DFT results

| Formula | Space group | Theory | Remark | Energy of formation [eV per atom] |
|---|---|---|---|---|
| TaNbGe2Si2 | Amm2 | mBEEF | - | -0.3 |
| Nb3Co4Zn | R-3m | HSE06 | - | -0.2 |
| LuZnNO | P4/mmm | HSE06 | - | -1.7 |
| GeCu | P63/mmc | optB88-vdW | - | 0.1 |
| W2O3 | R-3c | vdW-DF2 | doubtful: it includes the strain energy of another functional's geometry | -1.8 |
| YRhBC | P4/nmm | PBEsol | - | -0.6 |
| Mn2InB2 | Cmmm | AM05 | doubtful: it includes the strain energy of another functional's geometry | -0.3 |
| PbMg4Te2Se3 | Cm | PET-MAD-S 1.6 (machine-learned potential) | - | -1.1 |